{"formula": "tetragonal thorium nitride iodide", "sg": "P4/nmm, #129", "case": "substitutional Nd on the Th site (NdTh)", "xc": "HSE", "remark": "4f levels left out", "charge-state transition level (3+/-) referenced to the VBM [eV]": 0.78, "charge-state transition level (3+/-) under the CBM [eV]": 2.94}
{"formula": "stannite Cu2ZnGeS4", "sg": "I-42m", "case": "S vacancy, in the growth that favours it most", "xc": "r2SCAN with HSE06 band edges", "formation energy for EF in the middle of the band gap [eV]": 1.75}
{"formula": "zinc-blende SiGe", "sg": "F-43m, #216", "case": "complex formed by a Si-site vacancy and substitutional As on the Si site (VSi–AsSi), chemically ordered alloy", "xc": "HSE", "remark": "As_Si–v_Si(-3) can rearrange into a lower defect", "association energy (energy released on pairing) for (As_{Si}–V_{Si})′′′ from As_{Si}• + V_{Si}′′′ + e⁻ [eV]": 1.15}
{"formula": "(100) orthorhombic Ni2SnP surface", "sg": "Pnma, #62", "case": "top layer Sn, then Ni", "xc": "r²SCAN", "vacuum work function [eV]": 4.53}